First-principles data

## CH3CHNCH3 adsorbed on the Al/Sc-terminated Al3Sc(111) surface
RPBE//rev-vdW-DF2 results
remark: the same calculation in rev-vdW-DF2 missed its lab check on binding energies
harmonic free energy of adsorption at 10 Pa and 200 °C: 0.77 eV
harmonic free energy of adsorption at 10 Pa and 300 °C: 1.06 eV
harmonic free energy of adsorption at 10 Pa and 400 °C: 1.34 eV

## SiCH2CHCH2 adsorbed on Co/Si-terminated CoSi2(110)
rev-vdW-DF2 results
nearest-neighbour C_ads–Co_surf distance: 2.20 Å
nearest-neighbour Si_ads–Co_surf distance: 2.52 Å
minimum Si-Si bond length between adsorbate and surface: 2.58 Å
longest intra-adsorbate C-H bond length: 1.10 Å
longest intra-adsorbate C-C bond length: 1.51 Å
intramolecular C–Si bond length of the adsorbed species: 1.91 Å

## OH adsorbed on TiN(111), with a full layer of NH in the places of the next N, coverage 1.08 per nm², intact
rev-vdW-DF2 results
remark: an idealized termination; a bond of the surface opens
shortest interfacial O-Ti bond, adsorbate O to substrate Ti: 1.83 Å

## cubic CaF2 (space group Fm-3m), missing F atom, lowest formation energy configuration for each q
r2SCAN results
remark: the supercell may bias an open shell's anisotropy; not checked against measurements
biaxial strain coefficient of the formation energy, (001) plane, tensile strain positive, charge state q = 0: -9 meV/%
strain coefficient of the formation energy for uniaxial stress along [110], tension positive, charge state q = 0: -2 meV/%

## α-cristobalite SiO2 (101) with silanol number αOH = 4.9 nm⁻² (single silanols), Cl atom (in Cl3H2HfO2Y; bonded to Hf; accepting an H bond from O; one of 3 alike) of the adsorbed product of the step Y-O-H* + HfCl4 → Y-O-HfCl3* + HCl (earlier: YCp3 binds at O-H and loses Cp as CpH, then H2O replaces the grafted group's Cp with OH, releasing CpH (twice)), adsorbed at an areal density of 0.61/nm²
r²SCAN on r²SCAN+rVV10 geometries results
remark: one OH had gained or lost an atom beforehand, which the equation doesn't show; the product may have lower forms
ground-state QTAIM charge of Cl: -0.64 e
Bader charge on core-ionised Cl, counting the hole's positive charge: 0.10 e
adsorbate's uptake of Bader electrons in response to core ionisation (overstates the charge transfer): 0.08
peak-to-peak variation of the initial-state chlorine 2p3/2 shift among like atoms: 0.44 eV

## hydroxylated α-Al2O3(0001), with 15.3 bridging OH per nm², band of the Mo-F stretch of F bonded to Mo (mixed with the bend of OH bonded to two Al; the higher in wavenumber of 2 such; one mode per cell) at the reacting site before the step O-H* + O-MoF5* → (O)2MoF4* + HF (earlier: MoF6 binds at O-H and loses F as HF), 1.4 nm² cell
rev-vdW-DF2 results
remark: not checked against measurements
infrared band strength per cell for out-of-plane polarisation: 78 km/mol

## gas-phase DI channel e⁻ + CH2FCF2 → 2e⁻ + C2HF3⁺ + H, parent molecule: 1,1,2-trifluoroethyl radical
ωB97M-V//ωB97X-D3(BJ) results
remark: not checked against measurements
thermodynamic threshold energy at 0 K: 11.62 eV

## reaction ZnF2(g) → ZnF(g) + F(g)
ωB97M-V//ωB97X-D3(BJ) results
remark: not checked against measurements
0 K bond dissociation energy: 5.12 eV

## interstitial C at the asymmetric 86° grain boundary (8 -9 1 5)/(4 -3 -1 -15) in hcp Ru, site ranked 62 of 84 from the most stable by a learned potential, 0.97 solute atoms per nm²
PBEsol + Landauer transport results
remark: the same calculation in r2SCAN missed its lab check on pure metals' clean boundaries
excess specific resistance relative to the clean boundary: 0.028 fΩ m²
specific resistance (resistance × area): 0.844 fΩ m²
average probability that an electron coming from the (8 -9 1 5) grain is reflected: 55.0 %
average probability that an electron coming from the (4 -3 -1 -15) grain is reflected: 60.8 %
ballistic Landauer conductance per unit area: 0.6867 ×10¹⁵ S/m²

## Pca21-phase ZrO2 doped with 12.5% Gd and 6.25% Ge (cation-site basis) and containing 3.12% compensating O vacancies (O-site basis), fully relaxed, one Zr26Gd4Ge2O62 special quasirandom structure (SQS), single-domain, x_1 along the long axis and x_3 along P, with P referenced to fluorite
r²SCAN+rVV10 results
remark: not checked against measurements; the polar phase is strongly distorted
piezoelectric coefficient d31: 6.1 pm/V
piezoelectric coefficient d32: -2.7 pm/V
piezoelectric coefficient d15: 2.4 pm/V
piezoelectric coefficient d24: 11.9 pm/V

## InEt3 adsorbed on bare amorphous InGaZnO4, coverage 0.86 per nm², intact
r²SCAN+rVV10 results
remark: one small patch, and a learned potential made the glass; at best metastable, as a reacted form is lower in r2SCAN+rVV10
shortest interfacial C-Zn bond, adsorbate C to substrate Zn: 2.29 Å
shortest interfacial In-O bond, adsorbate In to substrate O: 2.25 Å
largest In-C bond length change upon adsorption: 0.128 Å

## reaction [Fe(C2H5NO2)(OH)(H2O)4]²⁺ ⇌ [Fe(C2H4NO2)(OH)(H2O)3]⁺ + H2O + H⁺ in aqueous solution, ligand, in any protonation state: glycinate
ωB97M-V/C-PCM//B3LYP-D4 with no outer waters and a literature proton hydration energy results
remark: the same calculation in ωB97M-V/SMD missed its lab check
pK_a at 25 °C: -3.5

## monoclinic HfO2 (space group P21/c), Lu on Hf's site, net spin 2 μB at charge +1 and 1 μB at charge 0
HISS results
remark: the same atoms are lower as another defect; the host also self-traps holes; from an extrapolated curve; such barriers missed their lab check, and real ones can be far lower
classical thermal barrier for hole capture from the 1D configuration-coordinate model, starting charge state 0: 0.05 eV
activation barrier for capture of a hole at charge 0, Marcus model: 0.05 eV

## gas-phase reaction NiCl2(tmeda) → NiCl2 + tmeda, tmeda: tetramethylethylenediamine
a collision-limit estimate on r²SCAN-D4//PBE0-D3(BJ) results
remark: not checked against measurements
log10 of the upper-bound first-order rate constant (s⁻¹) in the high-pressure limit at 200 °C: -5.7
log10 of the upper-bound first-order rate constant (s⁻¹) in the high-pressure limit at 300 °C: -1.4
log10 of the upper-bound first-order rate constant (s⁻¹) in the high-pressure limit at 400 °C: 1.5

## amorphous In-Ga-Zn-O (In:Ga:Zn = 1:3:2), Ga atom (neighbours O at 1.81, 1.84, 1.84 and 1.88 Å; nearest metal Zn at 3.08 Å), pristine, quenched model 7
r2SCAN results
remark: not checked against measurements; a learned potential made the glass
initial-state Ga 1s core-level binding energy shift relative to the Ga average in the defect-free film: 0.07 eV

## amorphous In-Ga-Zn-O (In:Ga:Zn = 3:1:2), In atom (bonded to 5 O; 3.39 Å from the defect) at an O vacancy (charge 0; the missing O was bonded to 1 In, 1 Ga and 2 Zn; nearest metals Ga at 1.8 Å, Zn at 1.9 Å, Zn at 2.4 Å, In at 2.5 Å and In at 3.4 Å)
LAK on r²SCAN geometries results
remark: such values missed their lab check, which had only other elements; a learned potential made the glass
¹¹⁵In C_Q: 194 MHz